{"compound": "amorphous InGaZnO4 of low density (5.24 g/cm³)", "system": "O atom (neighbours Ga at 1.78 Å (which has 4 O), Ga at 1.89 Å (4 O), Zn at 1.93 Å (4 O); 3.51 Å from the defect) at an O vacancy holding one H (charge -1; as H on metal; the missing O was bonded to 2 In and 1 Zn; nearest metals In at 1.6 Å, In at 1.8 Å, Zn at 2.2 Å, Zn at 2.6 Å and In at 3.4 Å)", "method": "HSE06 ΔSCF on r2SCAN geometries", "remark": "not checked against measurements; a learned potential made the glass; metals trap two of the electrons, and in HSE06 such forms are almost never as stable as charge +1; without the cell's charged background, about 0.2 eV higher per unit of positive charge", "O 1s chemical shift in binding energy, referenced to the average of all O sites in the defect-free film [eV]": -0.10}